Computed values

a-InGaZnO (In:Ga:Zn = 4:2:3), O atom (neighbours In at 2.05 Å (which has 5 O), In at 2.06 Å (5 O), In at 2.14 Å (5 O); 2.54 Å from the defect) at an O vacancy holding one H (charge -1; as H on metal; the missing O was bonded to 3 In and 1 Zn; nearest metals In at 1.9 Å, In at 2.2 Å, In at 2.2 Å, In at 2.4 Å and Zn at 2.9 Å) | LAK ΔSCF on r2SCAN geometries (remark: not checked against measurements; a learned potential made the glass; it may ionize in a larger cell; metals trap two of the electrons, and in HSE06 such forms are almost never as stable as charge +1; without the cell's charged background, about 0.2 eV higher per unit of positive charge) | core-level O 1s binding-energy shift (relative to its element's mean in the defect-free film): -1.75 eV
reaction MoClBr3(g) + e⁻ → MoBr3(g) + Cl⁻(g) | B2GP-PLYP-D3(BJ)//ωB97X-D3(BJ) (remark: not checked against measurements) | thermochemical threshold energy at 0 K: 0.08 eV
β-Si3N4, Sb_i defect, at the global minimum of its migration energy profile | PBEsol (remark: not checked against measurements) | lowest principal value of the elastic dipole (positive if it expands the crystal) (charge +1, Fermi level at the valence band top): 2.0 eV | middle principal value of the elastic dipole (positive if it expands the crystal) (charge +1, Fermi level at the valence band top): 14.9 eV | highest principal value of the elastic dipole (positive if it expands the crystal) (charge +1, Fermi level at the valence band top): 14.9 eV
HCO adsorbed on the MeCp-precovered Ir(111) surface (1.9 MeCp/nm²), A = 1.61 nm² | r2SCAN+rVV10//rev-vdW-DF2 (remark: the same calculation in rev-vdW-DF2 missed its lab check on clean surfaces) | formation energy (against CH4(g), H2O(g) and H2(g)): 1.30 eV
Mo(110) with Zn in a quarter of its top layer | r2SCAN+rVV10 (remark: the added element's arrangement is assumed) | work function: 4.56 eV
amorphous HfO2 surface bearing 6.7 OH groups per nm², reaction MoO2Cl2 → MoO2Cl* + Cl* at a full inhibitor layer of aniline (bound by aniline + OH* → C6H6N* + H2O; 4.2 per nm²), supercell area of 1.19 nm² | r2SCAN+rVV10 (remark: an unconfirmed saddle; one patch of a glass that a learned potential made) | Bader charge of the reacting Hf atom at the transition state: 2.62 e | Bader charge of the reacting O atom at the transition state: -1.30 e | Bader charge of the reacting Mo atom at the transition state: 2.48 e | Bader charge of the reacting Cl atom at the transition state: -0.60 e
scission by HF(aq) with H3PO4(aq) of the Si–N bond in the SiF3-N(SiH3)2 cluster model of SiN_x, 3 extra explicit H2O, [preassociated etchant] = 1 M, associative mechanism | r2SCAN-D4/SMD//B3LYP-D4 (remark: this method missed its lab check; ωB97M-V's Si-N barriers are far below those from measured etch rates) | Gibbs energy barrier at 25 °C (largest rise from the reactants or any minimum reached first, even off the path): 46.8 kJ/mol | log10 of the Eyring rate per bond in s⁻¹ (25 °C, 1 mol/L of preassociated etchant): 4.6
WCl5 + SiCl3 → WCl4 + SiCl4 (abstraction, gas phase) | CCSD(T)//ωB97X-D3(BJ) (remark: the same calculation in ωB97M-V missed its lab check on transition metals' reaction enthalpies; strong spin-orbit coupling is left out) | reaction enthalpy at 298 K: -198.5 kJ/mol
low-density amorphous structure of InGaZnO4 at 5.53 grams per cubic centimetre, O atom (neighbours Ga at 1.81 Å (which has 4 O), Ga at 1.86 Å (3 O), In at 2.14 Å (6 O); 3.06 Å from the defect) at an O vacancy (charge 0; the missing O was bonded to 1 Ga and 2 Zn; nearest metals Ga at 1.4 Å, Zn at 1.8 Å, Ga at 2.9 Å, Zn at 3.1 Å and Ga at 3.8 Å) | LAK on r2SCAN geometries (remark: such values missed their lab check; a learned potential made the glass) | quadrupole coupling C_Q of ¹⁷O: 4.77 MHz | field-gradient asymmetry η: 0.57
amorphous HfO2 film on amorphous In2O3, O vacancy with added NH (charge 0; 1.0 Å into the amorphous In2O3 from the interface; nearest its centre are H at 0.5 Å, N at 0.5 Å and In at 2.3 Å) in a stack | PBEsol on HSE06 geometries (remark: atoms' shifts narrowly missed their lab check; one small model of the interface) | initial-state O 1s binding-energy shift caused by the defect (one atom 4.0 Å from the defect's centre): 0.00 eV
amorphous In-Ga-Zn oxide (In:Ga:Zn = 4:1:1), O atom (bonded to 3 In and 1 Ga; 3.75 Å from the defect) at an O vacancy holding one H (charge -1; as H on metal; the missing O was bonded to 2 In, 1 Ga and 1 Zn; nearest metals Zn at 1.8 Å, In at 1.8 Å, Zn at 2.5 Å, In at 2.7 Å and In at 3.5 Å) | r2SCAN (remark: not checked against measurements; a learned potential made the glass; it may ionize in a larger cell; metals trap two of the electrons, and in HSE06 such forms are almost never as stable as charge +1; without the cell's charged background, about 0.2 eV higher per unit of positive charge; with the core hole its sign may differ) | initial-state O 1s binding-energy shift (relative to its element's mean in the defect-free film): 0.05 eV | initial-state O 1s binding-energy shift (relative to the same atom without the defect): 0.09 eV
H-covered GaN(0001) with a 2×2 N-adatom reconstruction, neutral In atom on Ga's site, surface supercell of 1.05 nm² | rev-vdW-DF2//r2SCAN+rVV10 (remark: r2SCAN+rVV10 missed its lab check) | segregation energy from the fifth atomic layer to the top atomic layer (a covered site) (negative if favourable): -0.23 eV | segregation energy from the fifth atomic layer to the top atomic layer (a site that bears an adatom) (negative if favourable): -0.62 eV | segregation energy from the fifth atomic layer to the third atomic layer (negative if favourable): -0.65 eV
Al(CH3CH(CH2)CH3)(EtCp) adsorbed on Al-terminated RuAl(100) | rev-vdW-DF2 (remark: this method missed its lab check) | formation energy (against Al(s), CH4(g) and H2(g)): 8.22 eV
single Cl-for-Si substitution in the terminating Si plane of ZrSi2(021), axes c < a < b, Cl relaxes off the site | rev-vdW-DF2 | height of Cl above the clean surface's top atoms: 0.87 Å | displacement of Cl from the lattice site: 1.87 Å | distance from Cl to the nearest Zr: 2.61 Å | Bader charge of Cl: -0.68 e | largest displacement of a host atom: 0.19 Å
H2O2 adsorbed on Si(111), with one CH3 on each top Si atom, coverage 0.87 per nm², intact | r2SCAN+rVV10 (remark: at best metastable, as a reacted form is lower in r2SCAN+rVV10) | net Bader charge on the adsorbate: -0.02 e | vacuum level shift on adsorption: 0.12 eV
the gas-phase dissociation SnHCl → SnH + Cl | PBE0-D3(BJ)//ωB97X-D3(BJ) (remark: not checked against measurements) | bond dissociation energy at 0 K: 3.84 eV
elementary step cyclo[C(C(C)(CH3))CHCHC(C)CHCH]* + O* -> cyclo[C(C(C)(CH3))CHCC(C)CHCH]* + OH* on the Ru(10-11) surface | RPBE//rev-vdW-DF2 (remark: not checked against measurements) | reaction energy (each species adsorbed separately): 0.73 eV
antipolar orthorhombic (Pbca) Hf0.5Zr0.5O2 doped with 18.8 cat.% Ti, fully relaxed, single Hf13Zr13Ti6O64 SQS | r2SCAN+rVV10 | effective coordination number of Ti: 6.5 | mean bond length of Ti: 2.040 Å | effective coordination number of Hf: 6.8 | mean bond length of Hf: 2.128 Å | effective coordination number of Zr: 6.8 | mean bond length of Zr: 2.139 Å
wurtzite GaN co-doped with Ca (16.7% of cation sites) and Ti (16.7% of cation sites), unstressed, one Ga32Ca8Ti8N48 SQS, +P to −P along the lowest unconstrained path located, 48 f.u. switched | PBEsol (remark: not checked against measurements) | switching barrier: 65.6 meV per formula unit
Ag_Si defect 4.2 Å beneath the Si-terminated MnP-type RhSi(011) surface, unit cell with b < a < c | BEEF-vdW on rescaled rev-vdW-DF2 geometries (remark: the same calculation in rev-vdW-DF2 missed its lab check on pure metals) | substitution energy (Ag taken from solid Ag, Si returned to solid Si): 3.42 eV
anatase TiO2 [I41/amd, no. 141], Cu_Ti defect, charge +1, spin 2, about Cs symmetry, nucleus: O with 2 Ti at 1.92 Å and 1 Cu at 1.96 Å, 1.96 Å from the atom with the most spin | DD-PBE0 on HSE06 geometries (remark: a lower, rearranged state exists; the sign means little, as η is near 1) | quadrupole coupling eQVzz/h of ¹⁷O: -4.12 MHz
gas-phase reaction CH3C(CH2)NC(CH3)NCCH2 → CH3C(CH2)NCCH2 + CH2CNH | optB88-vdW//PBE0-D3(BJ) (remark: the same calculation in ωB97M-V missed its lab check on main-group barriers) | activation enthalpy at 298 K (one step): 204.8 kJ/mol
Pd2Si [P-62m, no. 189], isolated [0001] nanowire with a diameter of 0.45 nm, made, 4 atoms/cell, cell formula Pd2Si2 | RPBE on rescaled r2SCAN geometries (remark: this method missed its lab check on elements' work functions; partly reconstructed from the ideal cut; counted from a Fermi level inside its gap) | work function: 4.03 eV
SiBr2I2 adsorbed on the Si-terminated (10-11) surface of hexagonal MoSi2 | optB88-vdW//rev-vdW-DF2 (remark: the same calculation in rev-vdW-DF2 missed its lab check) | adsorption energy (negative if bound): -0.81 eV | formation energy (against HBr(g), SiH4(g), HI(g) and H2(g)): -3.71 eV